Calculated properties

We ran GGA-PBEsol on Ti_Sc at the Σ5 (310)[001] STGB in L1₂ Al₃Sc (one impurity atom per 1.06 nm²) (remark: not checked against measurements) and found that its free-surface minus interface segregation energy per solute atom (Rice-Wang, negative = embrittling), with the most stable site on either fracture surface is 0.11 eV.
We ran RPBE//rev-vdW-DF2 on Ni(EtCp)2 adsorbed on Ni/Si-terminated NiSi(111) (remark: the same calculation in rev-vdW-DF2 missed its lab check) and found that its adsorption energy, with more negative values meaning stronger binding is -0.59 eV and its formation energy relative to Ni(s), CH₄(g) and H₂(g) is 16.42 eV.
When the reaction TiH(NH2)F* → TiH(NH2)* + F* on N/Ti-terminated TiN(100) is calculated with r2SCAN+rVV10//rev-vdW-DF2 (remark: this method puts whole depositions too far uphill), the reaction energy at infinite separation of the adsorbed species is 0.98 eV.
We ran GGA-PBEsol on wurtzite AlN with In on 25% of the cation sites, with the dopants filling whole columns along c (stress-free, Al36In12N48 cell) (remark: the same calculation in r2SCAN+rVV10 missed its lab check) and found that its thickness-extensional coupling factor squared, k_t² is 5.9 %.
When RuAl (CsCl prototype), Σ5 (210)[001] symmetric tilt grain boundary, interstitial F (site of lowest segregation energy, one solute atom per 1.19 nm²) is calculated with r²SCAN, the shortest F-Al distance from the solute is 1.98 Å, the shortest F-Ru distance from the solute is 2.47 Å, the Bader charge of the F solute is -1.03 e and the Voronoi cell volume of the F solute is 10.4 Å3.
We ran r²SCAN on a C–C defect pair (C_Si–Cᵢ) in 4H-silicon carbide (4H polytype, charge -1, Cs symmetry, atom: one of the defect's two C, with 3 C as neighbours) and found that its on-site IFC along the stiffest principal axis (rest of the lattice fixed) is 48.3 eV/Å², its middle eigenvalue of the on-site force-constant matrix with all other atoms held fixed is 22.4 eV/Å² and its self-force constant along the softest principal axis with the rest of the lattice frozen is 14.2 eV/Å².
When the tin–antimony neutral-atom pair in isolation (lowest-energy state found, zero impact parameter, as a function of c.m. collision energy) is calculated with scalar-relativistic PBE0 (remark: not checked against measurements), the distance of closest approach r_0 at E = 1 eV is 2.038 Å, the distance of closest approach r_0 at E = 3 eV is 1.943 Å, the distance of closest approach r_0 at E = 10 eV is 1.759 Å, the distance of closest approach r_0 at E = 30 eV is 1.524 Å, the distance of closest approach r_0 at E = 100 eV is 1.242 Å and the distance of closest approach r_0 at E = 300 eV is 0.996 Å.
We ran r2SCAN + SOC + Boltzmann transport with a constant mean free path on Ti6Ge5 (Ibam) (r2SCAN structure, axes c < a < b) (remark: not checked against measurements) and found that its orbital magnetoresistance with the field perpendicular to the current (three-axis average, field × mean free path = 100 T nm) is 4.6 %, its orbital magnetoresistance with the field perpendicular to the current (three-axis average, field × mean free path = 1000 T nm) is 96 %, its longitudinal Lorentz-force magnetoresistance Δρ/ρ_0 (three-axis mean, B × mean free path = 100 T nm) is 2.0 % and its longitudinal Lorentz-force magnetoresistance Δρ/ρ_0 (three-axis mean, B × mean free path = 1000 T nm) is 30 %.
When CCHCHCHC adsorbed on Si-terminated Mo3Si(110) is calculated with RPBE//rev-vdW-DF2 (remark: the same calculation in rev-vdW-DF2 missed its lab check), the formation energy ΔE_f with respect to gaseous CH₄ and H₂ is 7.51 eV.
We ran B3LYP-D4/C-PCM on the third transition state in the aqueous cleavage of the Si-N bond of Si(NH2)F2-N(SiH3)2 (a cluster model of silicon nitride) by HF with H3O⁺ (3 further explicit waters, etchant at 1 mol/L, its parts already together, associative path; at this point: H transfer) and found that its Si–N distance to the leaving group is 1.906 Å and its unsigned wavenumber of the imaginary mode is 519 cm^-1.
When monolayer MoSe₂ on monolayer WSe₂ at 0° twist with AbA CaC stacking (stacking written from the bottom layer up, anion sites capitalized, lattice mismatch fully accommodated by strain, field-effect doping with two symmetric gates, 300 K electronic temperature, no relaxation upon doping) is calculated with rev-vdW-DF2 (remark: not checked against measurements; rough if the carriers fill a light pocket), the Fermi energy minus valence-band-edge energy at a sheet hole density of 3×10¹³ cm⁻² is -39 meV, the Fermi energy minus valence-band-edge energy at a sheet hole density of 1×10¹³ cm⁻² is 8 meV, the Fermi energy minus valence-band-edge energy at a sheet hole density of 0.3×10¹³ cm⁻² is 45 meV, the μ − E_CBM at an areal electron density of 0.3×10¹³ cm⁻² is -72 meV, the μ − E_CBM at an areal electron density of 1×10¹³ cm⁻² is -39 meV and the μ − E_CBM at an areal electron density of 3×10¹³ cm⁻² is -4 meV.
When a free-standing ZrO₂ slab (parent phase: tetragonal P42/nmc, orientation: (101), cation layers: 5) (hkl in the 3.6 × 3.6 × 5.2 Å cell setting, O → 2 F substitution at a coverage of 1 per 45 Å² on each surface) is calculated with r2SCAN on r2SCAN+rVV10 geometries (remark: not checked against measurements), the surface energy σ (mean of both faces, relative to the crystal and free HF and H2O at 0 K) is 0.34 J/m2, the energy above the monoclinic bulk (space group P21/c), with HF and H₂O referenced to the free molecules at 0 K is 176.3 meV per cation, the polymorph energy of the bulk from which the slab was cut, measured from the monoclinic (P21/c) bulk is 79.8 meV per cation, the substitution energy per O replaced with 2 F, relative to the clean slab, with HF as reactant and H₂O as by-product (negative if exothermic) is -2.551 eV and the magnitude of the vacuum potential step across the slab is 0.00 eV.
When bis(ethylcyclopentadienyl)ruthenium adsorbed on a full inhibitor layer of bis(dimethylamino)dimethylsilane (bound by SiMe2(NMe2)2 + H* → SiC4H12N* + C2H7N; 1.4 per nm²), less one molecule per cell, on Cu₂O(100) surface bearing 5.6 bridging OH groups per nm², representing the native oxide of copper (surface cell area 1.43 nm²) is calculated with r2SCAN+rVV10, the shortest H–Cu distance between the molecule and the surface (H in the molecule, Cu in the surface) is 2.45 Å, the precursor Ru height above the top non-hydrogen atom of the undisturbed layer is 0.1 Å and the net Bader charge of the adsorbed molecule is -0.01 e.
When MoOBr₄* dissociation to MoOBr₃* + Br* over the hexagonal MoSi₂(101̄1) surface with Si termination is calculated with rev-vdW-DF2 (remark: the surface itself rearranges), the d_TS(Mo-Br), breaking bond is 3.28 Å, the magnitude of the imaginary vibrational wavenumber at the saddle point, slab kept rigid is 52 cm^-1, the net Bader charge of the adsorbate at the transition state is -2.40 e and the change in forward activation energy on including zero-point energy is -0.01 eV.
When an ordered monolayer of the thiol C4H10S (R-SH → RS* + H*, R = butyl, H* on a surface anion) on bare rutile TiO2(110) (coverage 5.23 molecules nm⁻², 2 per surface cell) is calculated with r2SCAN+rVV10 on rev-vdW-DF2 geometries (remark: this kind of calculation missed its lab check; sensitive to the slab's thickness; such changes were mostly too negative; not every molecule is bonded to the surface; protons moved, so the layer isn't quite the equation's product), the work function shift ΔΦ on coating (vacuum-level step, excluding band bending) is -0.91 eV.
When MgCp2 adsorbed on bare Pt(111) (coverage 0.94 per nm², intact) is calculated with r2SCAN+rVV10 (remark: partly dissociated, with a bond stretched by over 18%), the sum of the net atomic Bader charges over the adsorbate is 1.04 e and the work function shift upon adsorption is -1.74 eV.